* In(001) on top of Ga2AsP(100) [zincblende (110)]: r2SCAN+rVV10 with HSE06 band edges (remark: this method failed a lab check: a barrier's change between two metals on one substrate) n-type barrier height 1.18 eV, p-type barrier height 0.58 eV
* Pt(111) on ZrO2(001) (baddeleyite structure): r2SCAN+rVV10 with HSE06 band edges n-type barrier height 1.91 eV
* Er(10-11) on top of AgGaSe2(101): r2SCAN+rVV10 with HSE06 band edges (remark: this method failed a lab check: a barrier's change between two metals on one substrate; 4f levels left out) n-type barrier height 0.03 eV, p-type barrier height 1.36 eV
* InAs(110) contacted by Pt5Ga3: r2SCAN with HSE06 band edges (remark: this method failed its lab check) n-type barrier height -0.41 eV, p-type barrier height 0.66 eV
* AlAs(110) contacted by Tl: r2SCAN with HSE06 band edges (remark: this method failed a lab check: a barrier's change between two contacts on one III–V crystal; this method failed a lab check: a barrier's change between two nitrides or other such compounds on Si or Ge) n-type barrier height 0.95 eV, p-type barrier height 1.05 eV
* DyH2(111) on top of Si3Ge(112) [diamond structure (110)]: r2SCAN+rVV10 with HSE06 band edges (remark: this method failed a lab check: a barrier's change between two metals on one substrate; 4f levels left out) n-type barrier height 0.60 eV, p-type barrier height 0.22 eV
* film of Cd(0001) on Pb-ended PbTiO3(100) (tetragonal perovskite structure): r2SCAN+rVV10 with HSE06 band edges n-type barrier height 0.97 eV
* I41/amd Sn(100) on F-43m InP(110): r2SCAN+rVV10 with HSE06 band edges (remark: this method failed a lab check: a barrier's change between two metals on one substrate) n-type barrier height 0.44 eV, p-type barrier height 0.94 eV [lab value: Sn on InP: Schottky barrier for electrons 0.35 eV (300 K, n-type, highest reported value)]
* AlN(10-10) contacted by VB2: r2SCAN with HSE06 band edges (remark: this method failed its lab check) n-type barrier height 2.58 eV, p-type barrier height 3.03 eV
* 3C-SiC(001) contacted by LaGa2: r2SCAN with HSE06 band edges (remark: this method failed its lab check) n-type barrier height 0.52 eV, p-type barrier height 1.70 eV
* single-layer Sb2Te3 supported on ZrSiS: r2SCAN+rVV10 with HSE06 band edges (remark: this method failed a lab check: a barrier's change between two contacts, against spectra) n-type barrier height 0.189 eV, p-type barrier height 0.545 eV
* GaN(000-1) contacted by Ta2AlC: r2SCAN with HSE06 band edges (remark: this method failed its lab check) n-type barrier height 0.85 eV, p-type barrier height 2.31 eV
* V2C(110) on top of Te(10-10): r2SCAN+rVV10 with HSE06 band edges (remark: this method failed a lab check: a barrier's change between two metals on one substrate) n-type barrier height 0.36 eV, p-type barrier height 0.05 eV
* NiB on SiGe(110): r2SCAN with HSE06 band edges (remark: this method failed its lab check) n-type barrier height 0.77 eV, p-type barrier height 0.27 eV
* film of Sn(100) on Ta2O5(100) (B-type pentoxide structure): r2SCAN+rVV10 with HSE06 band edges n-type barrier height 0.54 eV
* ThP(100) on top of Cu2ZnGeTe4(001): r2SCAN+rVV10 with HSE06 band edges (remark: this method failed a lab check: a barrier's change between two metals on one substrate) n-type barrier height 0.11 eV, p-type barrier height 0.28 eV